DFT results

## dissociation step Al(CH₃)₃(ad) → Al(CH₃)₂(ad) + CH₃(ad) on Rh(211) precovered with 7.5 × 10¹⁴ CH₃/cm², surface cell area 1.07 nm²
harmonic transition-state theory on optB88-vdW//rev-vdW-DF2 results
remark: the same calculation in rev-vdW-DF2 missed its lab check on clean surfaces' barriers; an adsorbed state may be short-lived; it may split as it lands; the layer rearranges into a higher form than its reference, and a lower one may exist; may be too fast, as any rise to the separated fragments isn't counted
log10(k_1/s⁻¹), forward step, T = 200 °C: -3.9
log10(k_1/s⁻¹), forward step, T = 300 °C: -1.6
log10(k_1/s⁻¹), forward step, T = 400 °C: 0.1

## loss of the ethylcyclopentadienyl ligand from adsorbed Al(CH₃CH(CH₂)CH₃)2(EtCp), giving Al(CH₃CH(CH₂)CH₃)2* and EtCp*, on Al-terminated NiAl(100)
harmonic transition-state theory on RPBE//rev-vdW-DF2 results
remark: a bond is so stretched that an adsorbate may be little more than its pieces; an adsorbate's ring lies on the surface, and has nearly left its metal; the path may not begin at the reactant's pose; further bonds break past the saddle
log10(k_1/s⁻¹), forward step, T = 200 °C: 7.1
log10(k_1/s⁻¹), forward step, T = 300 °C: 8.1
log10(k_1/s⁻¹), forward step, T = 400 °C: 8.9

## the reaction HfCp2Cl2* → HfCp2Cl* + Cl* on Hf/N-terminated HfN(100)
harmonic transition-state theory on optB88-vdW//rev-vdW-DF2 results
remark: the same calculation in rev-vdW-DF2 missed its lab check on barriers; the saddle has no imaginary mode on a rigid slab
log10(k_1/s⁻¹), forward step, T = 200 °C: 6.2
log10(k_1/s⁻¹), forward step, T = 300 °C: 7.3
log10(k_1/s⁻¹), forward step, T = 400 °C: 8.0
base-10 logarithm of the per-site reverse rate constant in s⁻¹ at 300 °C and unit coverages: -3.0
log10 of the fraction of gas-phase collisions with the surface that lead to reaction at 300 °C: 0.0

## surface reaction CH₃CH₂I* → C₂H₅* + I* over Ru(0001) at a chd coverage of 1.9 per nm², 1.59 nm² cell, chd: 1,3-cyclohexadiene
harmonic transition-state theory on r2SCAN+rVV10//rev-vdW-DF2 results
remark: the same calculation in rev-vdW-DF2 missed its lab check on clean surfaces' barriers; further bonds break past the saddle
log10(k_1/s⁻¹), forward step, T = 200 °C: 11.8
log10(k_1/s⁻¹), forward step, T = 300 °C: 12.0
log10(k_1/s⁻¹), forward step, T = 400 °C: 12.1
base-10 logarithm of the per-site reverse rate constant in s⁻¹ at 300 °C and unit coverages: -2.6

## Pt(PF₃)₂(a) → Pt(PF₃)(a) + PF₃(a) on the platinum (111) surface
harmonic transition-state theory on r2SCAN+rVV10//rev-vdW-DF2 results
remark: the same calculation in rev-vdW-DF2 missed its lab check on barriers; the barrier may be far too high, as the top wasn't joined to the reactant; no saddle, as the path falls straight to the products
log10(k_1/s⁻¹), forward step, T = 200 °C: 9.6
log10(k_1/s⁻¹), forward step, T = 300 °C: 10.0
log10(k_1/s⁻¹), forward step, T = 400 °C: 10.3
base-10 logarithm of the per-site reverse rate constant in s⁻¹ at 300 °C and unit coverages: 8.4

## dissociation of adsorbed HCOOH into adsorbed COOH and H on N(CH₃)₂-precovered Mo(110) (4.5 N(CH₃)₂ per nm²), surface cell area 1.12 nm²
harmonic transition-state theory on RPBE//rev-vdW-DF2 results
remark: the layer rearranges into a higher form than its reference, and a lower one may exist; the reactant is unbound in this method, so this means little
log10(k_1/s⁻¹), forward step, T = 200 °C: 10.4
log10(k_1/s⁻¹), forward step, T = 300 °C: 10.8
log10(k_1/s⁻¹), forward step, T = 400 °C: 11.2

## loss of a C atom from COH* to the Al/Ru-terminated RuAl(110) surface, leaving OH* + C*
harmonic transition-state theory on optB88-vdW//rev-vdW-DF2 results
remark: the same calculation in rev-vdW-DF2 missed its lab check on barriers
log10(k_1/s⁻¹), forward step, T = 200 °C: 4.5
log10(k_1/s⁻¹), forward step, T = 300 °C: 5.9
log10(k_1/s⁻¹), forward step, T = 400 °C: 6.9
base-10 logarithm of the per-site reverse rate constant in s⁻¹ at 300 °C and unit coverages: 0.6

## the reaction SiClOCH3* → SiOCH3* + Cl* on Si-terminated ZrSi2(021) (axes c < a < b)
harmonic transition-state theory on RPBE//rev-vdW-DF2 results
log10(k_1/s⁻¹), forward step, T = 200 °C: 6.0
log10(k_1/s⁻¹), forward step, T = 300 °C: 7.1
log10(k_1/s⁻¹), forward step, T = 400 °C: 7.9
base-10 logarithm of the per-site reverse rate constant in s⁻¹ at 300 °C and unit coverages: 1.6

## the reaction Ru(Me-amd)2(CO)2* → Ru(Me-amd)(CO)2* + Me-amd* on Ru/Si-terminated CsCl-type RuSi(110), Me-amd: N,N'-dimethylacetamidinate
harmonic transition-state theory on RPBE//rev-vdW-DF2 results
remark: the path may rise further; only an estimate, as no saddle converged; the reactant is unbound in this method, so this means little
log10(k_1/s⁻¹), forward step, T = 200 °C: 4.7
log10(k_1/s⁻¹), forward step, T = 300 °C: 6.0
log10(k_1/s⁻¹), forward step, T = 400 °C: 6.9

## elementary step *C₂H₅ → *C₂H₄ + *H on the Si/Ti-terminated (131) facet of TiSi₂ (C54 structure, a < b < c)
harmonic transition-state theory on rev-vdW-DF2 results
remark: this method missed its lab check on barriers
log10(k_1/s⁻¹), forward step, T = 200 °C: 8.0
log10(k_1/s⁻¹), forward step, T = 300 °C: 9.0
log10(k_1/s⁻¹), forward step, T = 400 °C: 9.7
base-10 logarithm of the per-site reverse rate constant in s⁻¹ at 300 °C and unit coverages: 9.7

## the reaction CHCHCH* → C2H2* + CH* on Al-terminated Ni2Al3(10-11)
harmonic transition-state theory on r2SCAN+rVV10//rev-vdW-DF2 results
remark: the same calculation in rev-vdW-DF2 missed its lab check on barriers; a much lower path may exist
log10(k_1/s⁻¹), forward step, T = 200 °C: -2.5
log10(k_1/s⁻¹), forward step, T = 300 °C: 0.2
log10(k_1/s⁻¹), forward step, T = 400 °C: 2.1
base-10 logarithm of the per-site reverse rate constant in s⁻¹ at 300 °C and unit coverages: -7.8

## Si₃H₈* → SiH₃SiH₂SiH₂* + H* step on Si-terminated TaSi₂(101̄2) at a N(CH₃)₂ precoverage of 3.9 nm⁻², surface cell area 1.53 nm²
harmonic transition-state theory on rev-vdW-DF2 results
remark: this method missed its lab check on clean surfaces' barriers; an adsorbed state may be short-lived; it may split as it lands; the surface itself rearranges; the layer rearranges into a higher form than its reference, and a lower one may exist
log10(k_1/s⁻¹), forward step, T = 200 °C: 6.1
log10(k_1/s⁻¹), forward step, T = 300 °C: 6.7
log10(k_1/s⁻¹), forward step, T = 400 °C: 7.1

## the reaction CH3C(CH)NH2* → CH3C(C)NH2* + H* on Co/Si-terminated CoSi2(110)
harmonic transition-state theory on optB88-vdW//rev-vdW-DF2 results
remark: the same calculation in rev-vdW-DF2 missed its lab check on barriers
log10(k_1/s⁻¹), forward step, T = 200 °C: 2.9
log10(k_1/s⁻¹), forward step, T = 300 °C: 5.1
log10(k_1/s⁻¹), forward step, T = 400 °C: 6.6
base-10 logarithm of the per-site reverse rate constant in s⁻¹ at 300 °C and unit coverages: 6.0

## cyclo[CCCH₂CH₂CH(O)CCH₂CH](ads) + O(ads) → cyclo[CCCH₂CH₂CH(O)CCHCH](ads) + OH(ads) on Ir(100)
harmonic transition-state theory on rev-vdW-DF2 results
remark: this method missed its lab check on barriers
200 °C forward rate constant per site at unit coverages, log10(k/s⁻¹): 3.0
300 °C forward rate constant per site at unit coverages, log10(k/s⁻¹): 4.7
400 °C forward rate constant per site at unit coverages, log10(k/s⁻¹): 6.0
base-10 logarithm of the per-site reverse rate constant in s⁻¹ at 300 °C and unit coverages: 2.8

## reaction Ti(CH3CH(CH3)O)2* + H* → Ti(CH3CH(CH3)O)* + CH3CH(CH3)OH* on Si/Ti-terminated Ti5Si3(0001)
harmonic transition-state theory on RPBE//rev-vdW-DF2 results
remark: the program warned about an electronic state
200 °C forward rate constant per site at unit coverages, log10(k/s⁻¹): -17.7
300 °C forward rate constant per site at unit coverages, log10(k/s⁻¹): -12.2
400 °C forward rate constant per site at unit coverages, log10(k/s⁻¹): -8.3
base-10 logarithm of the per-site reverse rate constant in s⁻¹ at 300 °C and unit coverages: 7.0

## cleavage of CH₂CHCH₂* into CH₂CHCH* + H* on a δ-Ni₂Si(100) slab (cell axes b < a < c) terminated by Ni and pre-covered by 11.5 Si per nm², surface cell area 1.05 nm²
harmonic transition-state theory on RPBE//rev-vdW-DF2 results
remark: the surface itself rearranges; the barrier may be too high, as the path starts above the reactants' lowest state
log10(k_1/s⁻¹), forward step, T = 200 °C: -0.1
log10(k_1/s⁻¹), forward step, T = 300 °C: 2.3
log10(k_1/s⁻¹), forward step, T = 400 °C: 4.1

## the reaction RhCl(CO)2* → Rh(CO)2* + Cl* on Si-terminated MnP-type RhSi(011) (axes b < a < c) precovered with 7.6 Cl per nm², 1.58 nm² cell
harmonic transition-state theory on optB88-vdW//rev-vdW-DF2 results
remark: the same calculation in rev-vdW-DF2 missed its lab check on clean surfaces' barriers; the layer rearranges into a higher form than its reference, and a lower one may exist; an adsorbed state may be short-lived; may be too fast, as any rise to the separated fragments isn't counted
log10(k_1/s⁻¹), forward step, T = 200 °C: 12.5
log10(k_1/s⁻¹), forward step, T = 300 °C: 12.6
log10(k_1/s⁻¹), forward step, T = 400 °C: 12.7

## reaction Ni(iPr-amd)2* → Ni(CH3CH(CH3)NC(CH2)NCH(CH3)CH3)(iPr-amd)* + H* on Ni/Si-terminated NiSi(111) precovered with 0.6 iPr-amd per nm², 1.54 nm² cell, iPr-amd: N,N'-diisopropylacetamidinate
harmonic transition-state theory on rev-vdW-DF2 results
remark: this method missed its lab check on clean surfaces' barriers; the surface itself rearranges; may be too fast, as any rise to the separated fragments isn't counted
log10(k_1/s⁻¹), forward step, T = 200 °C: -2.4
log10(k_1/s⁻¹), forward step, T = 300 °C: 0.3
log10(k_1/s⁻¹), forward step, T = 400 °C: 2.3

## the reaction AlF* → Al* + F* on Al-terminated D023-ZrAl3(110)
harmonic transition-state theory on optB88-vdW//rev-vdW-DF2 results
remark: the same calculation in rev-vdW-DF2 missed its lab check on barriers
log10(k_1/s⁻¹), forward step, T = 200 °C: 10.0
log10(k_1/s⁻¹), forward step, T = 300 °C: 10.4
log10(k_1/s⁻¹), forward step, T = 400 °C: 10.7
base-10 logarithm of the per-site reverse rate constant in s⁻¹ at 300 °C and unit coverages: 8.4
log10 of the fraction of gas-phase collisions with the surface that lead to reaction at 300 °C: 0.0

## the reaction NH3* + Br* → NH2* + HBr* on Si-terminated Mo5Si3(110)
harmonic transition-state theory on r2SCAN+rVV10//rev-vdW-DF2 results
remark: the same calculation in rev-vdW-DF2 missed its lab check on barriers
200 °C forward rate constant per site at unit coverages, log10(k/s⁻¹): -4.3
300 °C forward rate constant per site at unit coverages, log10(k/s⁻¹): -1.4
400 °C forward rate constant per site at unit coverages, log10(k/s⁻¹): 0.7
base-10 logarithm of the per-site reverse rate constant in s⁻¹ at 300 °C and unit coverages: 8.4

## dissociation of adsorbed SiBr₂Cl₂ into adsorbed SiBrCl₂ and Br on Mo/Si-terminated tetragonal MoSi₂(110)
harmonic transition-state theory on optB88-vdW//rev-vdW-DF2 results
remark: the same calculation in rev-vdW-DF2 missed its lab check on barriers; the saddle has no imaginary mode on a rigid slab; the barrier may be too low, as DFT didn't follow the whole path
log10(k_1/s⁻¹), forward step, T = 200 °C: 9.5
log10(k_1/s⁻¹), forward step, T = 300 °C: 10.0
log10(k_1/s⁻¹), forward step, T = 400 °C: 10.4
base-10 logarithm of the per-site reverse rate constant in s⁻¹ at 300 °C and unit coverages: 5.4
log10 of the fraction of gas-phase collisions with the surface that lead to reaction at 300 °C: 0.0

## SiH₂I₂* → SiHI₂* + H* step on Si-terminated t-WSi₂(112) at a CO precoverage of 9.6 nm⁻², surface cell area 1.24 nm²
harmonic transition-state theory on RPBE//rev-vdW-DF2 results
remark: the surface itself rearranges; the layer rearranges into a lower form than its reference; an adsorbed state may be short-lived; the layer has a lower arrangement that the search missed; counts from the reactant's rearranged layer; the search may have missed a lower arrangement of the layer; may include a further rebuilding of the surface; the layer is metastable; only an estimate, as no saddle converged; the reactant is unbound in this method, so this means little
log10(k_1/s⁻¹), forward step, T = 200 °C: -12.4
log10(k_1/s⁻¹), forward step, T = 300 °C: -8.0
log10(k_1/s⁻¹), forward step, T = 400 °C: -4.9

## the reaction CH2CH* → C2H2* + H* on Al/Cu-terminated θ-CuAl2(101)
harmonic transition-state theory on r2SCAN+rVV10//rev-vdW-DF2 results
remark: the same calculation in rev-vdW-DF2 missed its lab check on barriers
log10(k_1/s⁻¹), forward step, T = 200 °C: 1.6
log10(k_1/s⁻¹), forward step, T = 300 °C: 3.5
log10(k_1/s⁻¹), forward step, T = 400 °C: 4.9
base-10 logarithm of the per-site reverse rate constant in s⁻¹ at 300 °C and unit coverages: 4.0

## the reaction Mo(N(CH3)2)2N* → Mo(N(CH3)2)2* + N* on Mo/N-terminated β-Mo2N(001)
harmonic transition-state theory on rev-vdW-DF2 results
remark: this method missed its lab check on barriers
log10(k_1/s⁻¹), forward step, T = 200 °C: -2.8
log10(k_1/s⁻¹), forward step, T = 300 °C: 0.1
log10(k_1/s⁻¹), forward step, T = 400 °C: 2.0
base-10 logarithm of the per-site reverse rate constant in s⁻¹ at 300 °C and unit coverages: 1.3